Computed values

C substituting for N (site 7 of 8) in Hf6ZrNbN8 (space group P3m1) (4.17% C) was studied in r2SCAN, where its DOS near EF (about ±0.4 eV) equals 0.249 states/eV per atom.
Al3NiPt2 (space group P4/mmm, #123) was studied in r2SCAN, where its DOS near EF (about ±0.4 eV) equals 0.347 states/eV per atom, its Hill shear modulus equals 44.23 GPa, its VRH-averaged elastic modulus E equals 123.3 GPa, its C11 equals 204.8 GPa, its C12 equals 181.1 GPa and its C13 equals 189.7 GPa.
Within rev-vdW-DF2, Ta incorporated on the Hf sublattice (Ta(Hf)) in GeHf2 (space group I4/mcm, #140) (1-in-16 replacement) is found to have a DOS near EF (about ±0.4 eV) of 0.425 states/eV per atom.
Within r2SCAN+D3(BJ), Sn incorporated on the Sb sublattice (Sn(Sb)) in AuMgSb (space group I-4m2, #119) (25% Sn-doped, under -2% (001) epitaxial strain) is found to have a DOS near EF (about ±0.4 eV) of 0.178 states/eV per atom.
C7NbZr6 (space group R-3m, #166) was studied in HSE06, where its DOS near EF (about ±0.4 eV) equals 0.159 states/eV per atom.
Within vdW-DF3-opt2, P incorporated on the Se sublattice (P(Se)) (site 2 of 3) in MoSe3TeTi (space group P3m1, #156) (1-in-12 replacement) is found to have a DOS near EF (about ±0.4 eV) of 0.464 states/eV per atom.
Within vdW-DF2, Pd incorporated on the Pt sublattice (Pd(Pt)) (site 1 of 3) in Pt5Ta4Zn (space group P4/mmm, #123) (with 4% palladium) is found to have a DOS near EF (about ±0.4 eV) of 0.542 states/eV per atom.
Y substituting for La in LaTiPO (space group P4/nmm) (1 in 8) was studied in r2SCAN+SOC, where its DOS near EF (about ±0.4 eV) equals 0.446 states/eV per atom.
Within vdW-DF-cx, Ni6In2C (space group P4/mmm) is found to have a DOS near EF (about ±0.4 eV) of 0.645 states/eV per atom.
Within HSE06, Tl substituting for Ga in La2Au4GaGe3 (space group P-4m2) (1 in 4) is found to have a DOS near EF (about ±0.4 eV) of 0.298 states/eV per atom.
Within HSE06, a neutral Ni-on-Pt antisite in PtPdNi2Si2 (space group P4mm) (24-atom cell) is found to have a DOS near EF (about ±0.4 eV) of 0.129 states/eV per atom.
As8Au3Ni (space group R-3, #148) was studied in HSE06, where its DOS near EF (about ±0.4 eV) equals 0.349 states/eV per atom.
Within PBEsol, Ag2Al3Cu2 (space group P1, #1) is found to have a DOS near EF (about ±0.4 eV) of 0.292 states/eV per atom, a largest normal-mode wavenumber at the simulation cell's Brillouin-zone center of 320.1 1/cm and a ΔH_mix relative to Ag4Al3 (R3) and Cu4Al3 (R3) of 25.70 meV/atom.
Ir3Y2Zn (space group R-3m, #166) was studied in HSE12s, where its DOS near EF (about ±0.4 eV) equals 0.520 states/eV per atom.
CO4Ti8 (space group P-4m2, #115) was studied in OFR2, where its DOS near EF (about ±0.4 eV) equals 0.655 states/eV per atom.
Within PBEsol, the neutral Sc vacancy (V(Sc)) (site 2 of 3) in MgPt4Sc5 (space group P4/mmm, #123) (supercell of 40 atoms) (remark: doubtful: a label or description may not fit the structure that was computed) is found to have a DOS near EF (about ±0.4 eV) of 0.701 states/eV per atom.
Within HSE06, Ge incorporated on the Al sublattice (Ge(Al)) (site 1 of 6) in Al12Nb3Ta (space group P2/m, #10) (1-in-24 replacement) is found to have a DOS near EF (about ±0.4 eV) of 0.148 states/eV per atom.
Within LDA, Ba3Nb2O9Ti (space group P-3m1, #164) is found to have a DOS near EF (about ±0.4 eV) of 0.242 states/eV per atom.
Al6Fe5 (space group C2/m, #12) was studied in PBEsol, where its DOS near EF (about ±0.4 eV) equals 0.862 states/eV per atom, its spin polarisation in the vicinity of the Fermi level equals -41.36 % and its largest single-site spin moment (m_max) equals 1.807 μ_B.
Within MS-PBEl, Al3BaGa4 (space group P4/mmm, #123) is found to have a DOS near EF (about ±0.4 eV) of 0.290 states/eV per atom.
AuBa2CuO4 (space group P4/mmm, #123) was studied in PBEsol, where its DOS near EF (about ±0.4 eV) equals 0.670 states/eV per atom, its spin polarisation in the vicinity of the Fermi level equals -14.01 % and its largest single-site spin moment (m_max) equals 0.146 μ_B.
A neutral Rh-on-Co antisite defect (Rh(Co)) in CaCoP2Rh (space group I-4m2, #119) (supercell of 25 atoms) was studied in r2SCAN+rVV10, where its DOS near EF (about ±0.4 eV) equals 0.423 states/eV per atom, its spin polarisation in the vicinity of the Fermi level equals 18.58 %, its net magnetic moment of the simulation cell (spin only) equals 5.253 μ_B and its largest single-site spin moment (m_max) equals 1.129 μ_B.
Within r2SCAN, Cu incorporated on the Ag sublattice (Cu(Ag)) in AgAl3Ti2 (space group C2/m, #12) (1-in-6 replacement) is found to have a DOS near EF (about ±0.4 eV) of 0.482 states/eV per atom.
A neutral vanadium-on-Te antisite defect in a sheet of Hf2S4Te2V (supercell of 27 atoms) was studied in HSE06, where its DOS near EF (about ±0.4 eV) equals 0.112 states/eV per atom, its spin polarisation in the vicinity of the Fermi level equals 58.95 %, its net magnetic moment of the simulation cell (spin only) equals 10.5 μ_B and its largest single-site spin moment (m_max) equals 2.917 μ_B.
The neutral Mo vacancy (V(Mo)) in CrMo2NPt (space group P4/mmm, #123) (supercell of 30 atoms) was studied in r2SCAN (remark: doubtful), where its DOS near EF (about ±0.4 eV) equals 0.715 states/eV per atom, its spin polarisation in the vicinity of the Fermi level equals -5.87 %, its net magnetic moment of the simulation cell (spin only) equals 6.827 μ_B and its largest single-site spin moment (m_max) equals 2.270 μ_B.
The neutral Te vacancy (V(Te)) in AuCu2GaTe4 (space group I-42m, #121) (supercell of 32 atoms) was studied in HSE06, where its DOS near EF (about ±0.4 eV) equals 0.423 states/eV per atom.
BiLaNi (space group P6_3/mmc, #194) was studied in r2SCAN, where its DOS near EF (about ±0.4 eV) equals 0.480 states/eV per atom.
Pt3O4 (space group Pm-3n) was studied in r2SCAN, where its DOS near EF (about ±0.4 eV) equals 0.646 states/eV per atom.
A neutral F interstitial (F(i)) in CrIrO6Tl (space group P312, #149) (supercell of 27 atoms) was studied in PBEsol, where its DOS near EF (about ±0.4 eV) equals 0.595 states/eV per atom, its spin polarisation in the vicinity of the Fermi level equals 20.53 % and its largest single-site spin moment (m_max) equals 1.298 μ_B.
C3Ge3Si5Sn (space group Pmm2, #25) was studied in PBEsol, where its DOS near EF (about ±0.4 eV) equals 0.136 states/eV per atom.
Within HSE06, Bi incorporated on the Mo sublattice (Bi(Mo)) (site 2 of 6) in CMo6N7Nb2 (space group P3m1, #156) (with 16.7% bismuth) (remark: doubtful: this method may have relaxed the cell to another structure than the given one) is found to have a DOS near EF (about ±0.4 eV) of 0.237 states/eV per atom.
Within LDA, F6HgNaRb2 (space group Fm-3m, #225) (remark: doubtful: the average over energy may be far from the value at the Fermi level itself, and can even change the other way) is found to have a DOS near EF (about ±0.4 eV) of 0.495 states/eV per atom.